Calculated properties

crystal	space group	case	observed	functional	remark	result
manganese disulphide	Fd-3m	-	-	DFT (PBEsol)	-	net magnetization 0.9 Bohr magnetons per atom
HfSn3S8	Cm	neutral S vacancy (site 1 of 8), 24-atom cell	-	r2SCAN+D3(BJ)	-	calculated energy separation between the highest filled and lowest empty states 0.000 eV
rutile ZnF2	P42/mnm	-	refractive index 1.497 (rutile, single crystal)	DFT (PBEsol)	-	ε∞ (isotropic average) 2.610; zero-frequency electronic refractive index (directional average) 1.615; birefringence Δn (ne − no) 0.034
dipotassium telluride(111) surface	Fm-3m	14.3-Å-thick slab	-	DFT (PBE)	-	conduction band minimum below the vacuum level 1.5 eV
barium platinum silicide BaPtSi3	I4mm	Ca replacing Ba, on 1 of 5 sublattice sites	-	r2SCAN meta-GGA	-	substitutional energy -0.1 eV
ordered ZnSe0.5Te0.5	P3m1	-	ZnSe0.5Te0.5 (alloy, F-43m): band gap 2.12 eV	PBEsol+U	-	calculated smallest valence-to-conduction band gap at the same k-point 0.740 eV
MnCoSn2	Fm-3m	(110) surface, 4.4 Å film	-	DFT (PBEsol)	not the ground state	surface energy 0.6 J/m²
Ti4C3N	R-3m	-	-	DFT (PBEsol)	-	DOS within ~0.2 eV of EF 0.206 states/eV per atom
rock-salt nickel monoxide(110) surface	-	5.8-Å-thick slab	-	DFT (PBEsol)	not the ground state	DOS within ~0.2 eV of EF 0.792 states/eV per atom
CaAg	Cmcm	neutral Ag vacancy, 24-atom cell	-	DFT (PBEsol)	-	DOS within ~0.4 eV of EF 0.559 states/eV per atom
PdNiGeSi(010) surface	P2_1/m	6.9-Å-thick slab	-	r2SCAN+rVV10	-	calculated band gap 0.0 eV
Mg2Zn3Te5	Imm2	(100) surface, 6.6 Å film	-	PET-MAD-S 1.6 (machine-learned potential)	-	surface energy 0.4 J/m²